Simulation summary

Within r2SCAN meta-GGA, the (100) surface of SrPd2Al9 in I41/amd (ending in SrPdAl over 2 Al) is found to have a work function Φ of 3.24 eV.